When a (1 1 0) slab of zinc-blende aluminum nitride (15.5 Å film) is calculated with RPBE (remark: doubtful: it includes the strain energy of another functional's geometry), the surface energy is 2.1 J/m². We ran r2SCAN+D3(BJ) on the N_O defect (next to 1 Ga and 3 In) in GaZnInO4 (R3m, rhombohedral) (1 in 16) and found that its net spin moment of the cell is 1 μB and its largest spin moment on one atom is 0.483 μB.